First-principles data

At the PBE level, GaAlNAs [P3m1, No. 156] (+3% shear strain between [0001] and [1-100]) shows a mean NN distance of 2.075 angstrom, a distance from arsenic to the closest atom in its first coordination shell of 2.365 angstrom and a distance from arsenic to the furthest atom in its first coordination sphere of 2.475 angstrom.
According to PBE, HfO2 [P42/nmc] (-3% biaxial strain in the (001) plane, other dimensions held) has a mean NN distance of 2.037 angstrom, a distance from hafnium to the closest atom in its first coordination shell of 2.037 angstrom and a distance from hafnium to the furthest atom in its first coordination sphere of 2.037 angstrom.
According to PBEsol, a 2D sheet of VMoS3Se has a mean NN distance of 2.361 angstrom, a thickness between the outermost atoms of 3.189 angstrom, a cell parameter a of 3.172 angstrom, a unit-cell edge length b of 5.503 angstrom and a ⟨dNN⟩ (V site, 6-fold coordination) of 2.376 angstrom.
According to PBE, ordered Sn0.125Si0.375Ge0.5 [Amm2, No. 38] (+3.6% shear strain between [100] and [001]) has a mean NN distance of 2.443 angstrom, a distance from germanium to the closest atom in its first coordination shell of 2.401 angstrom and a distance from germanium to the furthest atom in its first coordination sphere of 2.612 angstrom.
According to PBEsol, SrVBi2 [I4/mmm, No. 139] (-1.5% biaxial strain in the (001) plane, other dimensions held) has a mean NN distance of 3.046 angstrom, a distance from bismuth to the closest atom in its first coordination shell of 2.799 angstrom and a distance from bismuth to the furthest atom in its first coordination sphere of 3.455 angstrom.
At the PBEsol level, a 2D sheet of GeBi2Te4 (+0.8% biaxial strain in its plane) shows a mean NN distance of 3.007 angstrom, a thickness between the outermost atoms of 11.03 angstrom, a distance from bismuth to the closest atom in its first coordination shell of 3.033 angstrom and a distance from bismuth to the furthest atom in its first coordination sphere of 3.227 angstrom.
At the PBE+D3(BJ) level, Al2SeS [P-6m2] (on the lattice of Ga2SeS) shows a mean NN distance of 2.392 angstrom and a ⟨dNN⟩ (Al site, 4-fold coordination) of 2.434 angstrom.
According to PBE+D3(BJ), ordered In0.5Ga0.5S [P-3m1, No. 164] (on the lattice of InGaSe2) has a mean NN distance of 2.494 angstrom and a ⟨dNN⟩ (S site, 3-fold coordination) of 2.494 angstrom.
At the PBE level, TiWRh4 [F-43m, No. 216] (on the lattice of TiWCo4) shows a mean NN distance of 2.474 angstrom and a ⟨dNN⟩ (Rh site, 6-fold coordination) of 2.341 angstrom.
At the rev-vdW-DF2 level, WZr3Te8 [Imm2, No. 44] (on the lattice of WMo3Te8) shows a mean NN distance of 2.818 angstrom and a ⟨dNN⟩ (Zr site, 6-fold coordination) of 2.865 angstrom.
At the rVV10 level, CoCl2 [P-3m1, No. 164] (on the lattice of CoBr2) shows a mean NN distance of 2.517 angstrom and a ⟨dNN⟩ (Cl site, 3-fold coordination) of 2.517 angstrom.
At the PBEsol level, a sheet of TaMoS4 shows a mean NN distance of 2.413 angstrom, a thickness between the outermost atoms of 3.110 angstrom, a cell parameter a of 3.232 angstrom, a unit-cell edge length b of 5.604 angstrom and a ⟨dNN⟩ (S site, 3-fold coordination) of 2.423 angstrom.
According to PBE, YScIn2N4 [Pmm2, No. 25] (+1.6% uniaxial strain along [100], other dimensions held) has a mean NN distance of 2.332 angstrom, a distance from scandium to the closest atom in its first coordination shell of 2.276 angstrom and a distance from scandium to the furthest atom in its first coordination sphere of 2.373 angstrom.
At the PBE level, RbLaIrO4 [I4mm] (+2% biaxial strain in the (100) plane, other dimensions held) shows a mean NN distance of 2.183 angstrom, a distance from rubidium to the closest atom in its first coordination shell of 2.647 angstrom and a distance from rubidium to the furthest atom in its first coordination sphere of 2.980 angstrom.
At the r2SCAN level, TaVO5 [Pnma, No. 62] (-3.6% biaxial strain in the (001) plane, other dimensions held) shows a mean NN distance of 1.740 angstrom, a distance from vanadium to the closest atom in its first coordination shell of 1.681 angstrom and a distance from vanadium to the furthest atom in its first coordination sphere of 1.703 angstrom.
At the rev-vdW-DF2 level, NiZnO4 [Amm2, No. 38] (on the lattice of NiCdO4) shows a mean NN distance of 1.978 angstrom and a ⟨dNN⟩ (Zn site, 6-fold coordination) of 2.146 angstrom.